Computed values

rock-salt CsCl (Fm-3m) by DFT (PBEsol) → unit-cell parameter a 6.900 Å, ρ 3.404 g/cm3, average nearest-neighbour interatomic distance 3.450 Å, mean bond length at the Cl site for 6-fold coordination 3.450 Å [experimental value: a = 7.11 Å (β (rock salt), above 730 K), density 3.23 g/cm³ (halite type, high-temperature phase)]
hcp Sc by DFT (PBEsol) → unit-cell parameter a 3.277 Å, lattice constant c 5.082 Å, ρ 3.159 g/cm3, average nearest-neighbour interatomic distance 3.168 Å [experimental value: a = 3.309, c = 5.268 Å (α, 298 K), density 2.99 g/cm³ (hex)]
B1 SrS by DFT (PBEsol) → unit-cell parameter a 5.968 Å, ρ 3.739 g/cm3, average nearest-neighbour interatomic distance 2.984 Å, shortest Sr–X distance (X in the first shell) 2.984 Å, distance from Sr to its farthest first-shell neighbor 2.984 Å [experimental value: a = 6.02 Å (298 K), density 3.7 g/cm³ (NaCl type)]
wurtzite AlN (P6$_{3}$mc) by DFT (PBEsol) → unit-cell parameter a 3.115 Å, lattice constant c 4.989 Å, ρ 3.248 g/cm3, average nearest-neighbour interatomic distance 1.893 Å [experimental value: a = 3.112, c = 4.981 Å (wurtzite), density 3.26 g/cm³ (hexagonal, theoretical)]